Calculated properties

DFT (r2SCAN) run on monoclinic BaGaH₄I (space group C2/m, monoclinic) finished: volume = 20 Å³/atom
DFT (r2SCAN) run on orthorhombic NiIr₅ (space group Amm2, orthorhombic) finished: volume = 14 Å³/atom
DFT (r2SCAN) run on monoclinic Y₃FeSi₃ (space group C2/m, monoclinic) finished: volume = 20 Å³/atom
r²SCAN+rVV10 run on orthorhombic LaCm₃O₄Br₄ (space group Amm2, orthorhombic) finished: volume = 20 Å³/atom
r²SCAN+rVV10 run on trigonal NaIn₂AlCl₆ (space group P3̄m1, trigonal) finished: volume = 27 Å³/atom
DFT (r2SCAN) run on cubic BaRuIn₃ (space group Pm3̄m, cubic) finished: volume = 28 Å³/atom
DFT (r2SCAN) run on hexagonal Nd₈CoGa₃ (space group P6₃mc, hexagonal) finished: volume = 28 Å³/atom
DFT (r2SCAN) run on tetragonal Au₂AgAl (space group P4/mmm, tetragonal) finished: volume = 17 Å³/atom
DFT (r2SCAN) run on orthorhombic TlMgGaF₆ (space group Imma, orthorhombic) finished: volume = 15 Å³/atom
r²SCAN+rVV10 run on orthorhombic K₂AuVSe₄ (space group Fddd, orthorhombic) finished: volume = 28 Å³/atom
r²SCAN+U run on trigonal Ba₂FeIrO₆ (space group P3̄m1, trigonal) finished: volume = 13 Å³/atom
DFT (r2SCAN) run on trigonal CrMn₂ (space group P3̄m1, trigonal) finished: volume = 15 Å³/atom
DFT (r2SCAN) run on tetragonal Zn₄AsNI₂ (space group I4̄, tetragonal) finished: volume = 23 Å³/atom
DFT (r2SCAN) run on tetragonal TaRu₄Ga₃ (space group I4/mmm, tetragonal) finished: volume = 14 Å³/atom
DFT (r2SCAN) run on tetragonal Cs₂Rb₄Au₂O (space group I4/mmm, tetragonal) finished: volume = 41 Å³/atom
r²SCAN+rVV10 run on trigonal Sc₃SeI₄Br₃ (space group P3m1, trigonal) finished: volume = 33 Å³/atom